crystal  symmetry  case  method  remark  result
NiSnF4  C2  -  r²SCAN+U+rVV10  -  computed 1L band gap 4.39 eV; computed single-layer minimum direct Eg (same spin channel) 4.44 eV; computed Eg (monolayer, with SOC) 4.38 eV
AlCrTaO6  P42nm  (110) surface, ending in 3 O over Al2Cr2Ta2O6, from the bulk band edges  HSE  -  electron affinity (EA) 6.11 eV
tetragonal Ca4In2N  #141  (001)-oriented surface, outermost layer In, subsurface Ca  r²SCAN  -  average surface stress (fxx + fyy)/2 (positive in tension) 0.2 N/m
monoclinic Sr2ScSbO6  #14  -  r²SCAN with HSE06 band edges  -  p-type doping limit above the VBM 0.89 eV; n-type pinning energy below the conduction band minimum 1.68 eV
α-quartz GeO2  P3121  Hf on Ge's site next to Y on Ge's site  HSE  Hf_Ge–Y_Ge(0) is lower with its parts further apart  μ_spin(q = 0) 1 μB
orthorhombic CdGaON  #29  oxygen on the nitrogen site  r²SCAN with HSE06 band edges  Its formation energy is below zero at every Fermi level, so either the crystal takes up this defect in bulk, or a competing phase that would limit it isn't listed  (+/0) charge transition level above the VBM 1.63 eV; (+/0) charge transition level below the CBM 0.02 eV
monoclinic PdSe2 (palladium diselenide)  #15  Pd and Se on each other's sites, charge: 0  r²SCAN  -  E_f (close antisite pair) 1.94 eV
3R-gallium selenide  -  iodine on the selenium site, at (0, 0, 0.29), Wyckoff 3a  r²SCAN+rVV10 with HSE06 band edges  -  number of unpaired electrons (q = +1) 0.00; number of unpaired electrons (q = 0) 1; number of unpaired electrons (q = -1) 0.00